formula & system & theory & remark & principal ¹³⁹La hyperfine coupling of smallest magnitude [MHz] & intermediate-magnitude principal value of the HFC tensor A(¹³⁹La) [MHz] & principal ¹³⁹La hyperfine coupling of largest magnitude [MHz] \\
\hline
A-La2O3 & V_O-Zr_La complex, charge +2, spin 1/2, on the O site with 4 La at a mean 2.39 Å, about C3v symmetry, nucleus: La with 7 O at 2.35 to 2.93 Å, 3.82 Å from the atom with the most spin, mean of 6 alike & hybrid DFT (HSE06) & hardly checked against measurements for such a metal; the orbital term is left out, and may be large; the isotropic part lacks core polarization & 10.2 & 10.4 & 11.1 \\